DFT results

With r2SCAN+rVV10, we obtain for a surface Si atom (bonded to 2 Si, and to 2 F of the adsorbate; level with the adsorbate-free surface's top heavy atom) beside reacted F2 (split into 2 × F (on Si)) on H–Si(100)(2×1) with one Si–H bond per dimer atom (surface concentration Γ = 0.85 nm⁻²) (remark: other products may be lower) a bonded Si–Si distance of 2.34 Å, a shortest Si–F bond length to the adsorbate of 1.60 Å and a length of the longest silicon–fluorine bond to the adsorbed species of 1.61 Å.